Computed values

AlBaNaH6 (F-43m, no. 216) | PET-OMAD-S+D3(BJ) (machine-learned potential) | incompressibility: 37 GPa
Na2MgC2O6 (R-3m) | EV93 | electron effective mass: 0.92 m0
Ga2SiTe (I-42d, no. 122), under uniaxial strain of +1% in the [001] direction | PBEsol (remark: doubtful) | mean clamped-ion dielectric constant: 14.61 | long-wavelength refractive index n∞ averaged over polarisation directions: 3.823
NaSrAlH6 (F-43m) | r2SCAN (remark: without LO-TO splitting) | highest-frequency Γ mode without LO–TO splitting: 1585 cm⁻¹